formula & space group & system & method & remark & E$_f$ [eV atom⁻¹] \\
\hline
CsClF$_6$ & R-3 & - & r²SCAN & - & -1.3 \\
WCu$_4$ & R-3m & - & PBEsol & - & 0.2 \\
Pd$_4$Ag$_2$ZnHg & P4/mmm & - & r²SCAN & - & -0.2 \\
Sr2PtAl & R3m & - & vdW-DF-cx & doubtful: it includes the strain energy of another functional's geometry & -0.6 \\
Pd8HgGe2 & C2/m & - & r²SCAN & - & -0.3 \\
Mn$_3$Pd$_7$ & C2/m & FM ordering & BEEF-vdW & doubtful: it includes the strain energy of another functional's geometry & -0.2 \\
Mg$_2$Hg$_2$SeTe$_3$ & P3m1 & - & MACE-MPA-0 (machine-learned potential) & - & -0.5 \\
NaAlSe$_2$ & I-42d & - & HSE06 & - & -1.2 \\
C$_{21}$H$_{12}$OS$_2$ & P2/c & - & rVV10 & - & -0.1 \\
La$_2$Fe$_2$Al$_2$C & C2/m & - & PBEsol & - & -0.3 \\
Ga$_4$Al$_2$As$_3$Sb$_3$ & P3m1 & - & MACE-MPA-0 (machine-learned potential) & - & -0.2 \\
ZrNbN & P4/nmm & - & RPA@r²SCAN & - & -1.2 \\
Au3CuSn3 & R-3 & - & PBEsol & - & -0.1 \\
Sr$_2$CdPBi & P4/mmm & - & PBEsol & - & -0.6 \\
Y$_3$Cr$_5$O$_{12}$ & Ia-3d & - & LDA & doubtful: it includes the strain energy of another functional's geometry & -2.9 \\
Co$_4$Ni$_3$Pd & P-6m2 & - & LDA & doubtful: it includes the strain energy of another functional's geometry & 0.1 \\